Simulation summary

| formula | space group | system | functional | remark | result |
|---|---|---|---|---|---|
| monoclinic hafnium oxide | - | (Si_Hf + W_Hf) complex, spin state with total moment 1 μB for defect charge +1 and 2 μB for defect charge 0, metastable form of the defect at charge 0 | DD-r2SCAN | from an extrapolated curve; such barriers missed their lab check, and real ones can be far lower | ΔEb for electron capture, q = +1 (classical, from potential energy curves along the configuration coordinate) 0.38 eV |
| cubic indium oxide | - | point defect Co_In, 6-fold O-coordinated In site, mean distance 2.18 Å, total magnetic moment 3 μB for q = +1 and 4 μB for q = 0, metastable configuration for q = +1 | HISS | the host also self-traps holes; such barriers missed their lab check, and real ones can be far lower | classical h⁺ capture barrier (CCD curve crossing, q_initial = 0) 0.01 eV; non-radiative hole-capture barrier by Marcus theory, starting from charge state 0 0.04 eV |
| c-silicon | - | (As_Si + Pt_Si) complex, spin-polarized, total moment 1 μB at charge state 0 and 2 μB at charge state -1 | DD-r2SCAN | the spin is unsure; such barriers missed their lab check, and real ones can be far lower | ΔEb for electron capture, q = 0 (classical, from potential energy curves along the configuration coordinate) 0.01 eV; Marcus barrier for electron capture in charge state 0 0.01 eV; non-radiative hole-capture barrier by Marcus theory, starting from charge state -1 1.52 eV |
| monoclinic zirconia | P2_1/c | point defect Sc_Zr, spin-polarized, total moment 1 μB at charge state 0 and 0 μB at charge state -1 | DFT-r2SCAN | the same atoms are lower as another defect; depends on the cell's size; the host also self-traps holes; from an extrapolated curve; such barriers missed their lab check, and real ones can be far lower | classical h⁺ capture barrier (CCD curve crossing, q_initial = -1) 0.04 eV; non-radiative hole-capture barrier by Marcus theory, starting from charge state -1 0.04 eV |
| 3C-silicon carbide | - | point defect Mn_Si, spin-polarized, total moment 3 μB at charge state 0 and 4 μB at charge state -1 | DFT-r2SCAN | such barriers missed their lab check, and real ones can be far lower | ΔEb for electron capture, q = 0 (classical, from potential energy curves along the configuration coordinate) 0.01 eV; Marcus barrier for electron capture in charge state 0 0.01 eV; non-radiative hole-capture barrier by Marcus theory, starting from charge state -1 1.08 eV |
| monoclinic gallium oxide | - | (V_Ga + H_i) complex, 4-fold O-coordinated Ga site, mean distance 1.84 Å, total magnetic moment 1 μB for q = -1 and 0 μB for q = -2, metastable configuration for q = -2 | HISS | the host also self-traps holes; from an extrapolated curve; such barriers missed their lab check, and real ones can be far lower | classical h⁺ capture barrier (CCD curve crossing, q_initial = -2) 0.48 eV |